Computed values

[HSE06 + SOC] FeB-type hafnium monosilicide (Pnma, orthorhombic), conduction-band electrons: Seebeck coefficient at 900 K and a carrier concentration of 1e+18 cm⁻³ = -32 uV/K, Seebeck coefficient at 900 K and a carrier concentration of 1e+19 cm⁻³ = -33 uV/K, Seebeck coefficient at 900 K and a carrier concentration of 1e+20 cm⁻³ = -36 uV/K, Seebeck coefficient at 900 K and a carrier concentration of 1e+21 cm⁻³ = -51 uV/K
[r2SCAN + SOC] SiSeS (Ima2, orthorhombic), conduction-band electrons: Seebeck coefficient at 900 K and a carrier concentration of 1e+18 cm⁻³ = -642 uV/K, Seebeck coefficient at 900 K and a carrier concentration of 1e+19 cm⁻³ = -444 uV/K, Seebeck coefficient at 900 K and a carrier concentration of 1e+20 cm⁻³ = -251 uV/K, Seebeck coefficient at 900 K and a carrier concentration of 1e+21 cm⁻³ = -98 uV/K
[HSE06 + SOC] TaInSr2O6 (P21/c, monoclinic), conduction-band electrons: Seebeck coefficient at 900 K and a carrier concentration of 1e+18 cm⁻³ = -704 uV/K, Seebeck coefficient at 900 K and a carrier concentration of 1e+19 cm⁻³ = -506 uV/K, Seebeck coefficient at 900 K and a carrier concentration of 1e+20 cm⁻³ = -312 uV/K, Seebeck coefficient at 900 K and a carrier concentration of 1e+21 cm⁻³ = -138 uV/K
[r2SCAN + SOC] ZnBa2Si2O7 (C2/c, monoclinic), conduction-band electrons: Seebeck coefficient at 900 K and a carrier concentration of 1e+18 cm⁻³ = -529 uV/K, Seebeck coefficient at 900 K and a carrier concentration of 1e+19 cm⁻³ = -333 uV/K, Seebeck coefficient at 900 K and a carrier concentration of 1e+20 cm⁻³ = -152 uV/K